First-principles data

1. scheelite SrWO4 (I41/a), -3.6% biaxial strain in the (110) plane: DFT-r2SCAN ΔE vs. the undeformed cell 16.55 meV/atom, average in-plane stress (tensile positive) -4.437 GPa
2. Sr<sub>2</sub>CuO<sub>2</sub>Cl<sub>2</sub> (I4/mmm), uniaxial ε_[110] = +3%, ε<sub>⊥</sub> = 0: PET-OMat-S (machine-learned potential) ΔE vs. the undeformed cell 7.344 meV/atom, tension-positive uniaxial stress 4.131 GPa
3. Pb<sub>2</sub>SeS (P4/mmm), [001]–[110] shear strain: +4.5%: r2SCAN+rVV10 ΔE vs. the undeformed cell 3.241 meV/atom, shear stress σ<sub>s</sub> 0.837 GPa
4. γ-Ge<sub>3</sub>N<sub>4</sub>, biaxially strained by -2.4% in the (110) plane: PET-OMAD-S (machine-learned potential) ΔE vs. the undeformed cell 19.52 meV/atom, average in-plane stress (tensile positive) -13.78 GPa
5. chalcopyrite ZnGeAs<sub>2</sub>, under uniaxial strain of +2.4% in the [100] direction: MACE-MPA-0 (machine-learned potential) ΔE vs. the undeformed cell 2.112 meV/atom, tension-positive uniaxial stress 1.219 GPa
6. Rb<sub>3</sub>NbO<sub>4</sub> (I-42m), biaxially strained by +4.5% in the (100) plane: DFT-r2SCAN ΔE vs. the undeformed cell 9.588 meV/atom, average in-plane stress (tensile positive) 1.428 GPa
7. Ag<sub>2</sub>SnSSe<sub>2</sub> (Cmc2<sub>1</sub>), [010]–[100] shear strain: +1.12%: SOGGA ΔE vs. the undeformed cell 0.119 meV/atom, shear stress σ<sub>s</sub> 0.134 GPa
8. Ca<sub>2</sub>WSeO<sub>8</sub> (P2/c), under uniaxial strain of +2.25% in the [100] direction: PET-OMAD-S+D3(BJ) (machine-learned potential) ΔE vs. the undeformed cell 1.643 meV/atom, tension-positive uniaxial stress 1.902 GPa
9. CrRhPtPd (P4mm), -1.5% biaxial strain in the (100) plane: MACE-MPA-0 (machine-learned potential) ΔE vs. the undeformed cell 9.066 meV/atom, average in-plane stress (tensile positive) -6.834 GPa
10. calcium hexafluorosilicate (CaSiF6) (R-3, #148), +2% uniaxial strain along [0001]: DFT-PBEsol (remark: doubtful: the pseudopotential, basis or grid may have caused an error) ΔE vs. the undeformed cell 0.846 meV/atom
11. Sn5STe4 (R3m), +1% biaxial strain in the (11-20) plane: SevenNet-l3i5 (machine-learned potential) ΔE vs. the undeformed cell 1.532 meV/atom, average in-plane stress (tensile positive) 0.632 GPa
12. Au<sub>6</sub>Sn<sub>5</sub> (C2/c), biaxially strained by +1.5% in the (001) plane: PET-OMat-S (machine-learned potential) ΔE vs. the undeformed cell 1.695 meV/atom, average in-plane stress (tensile positive) 0.781 GPa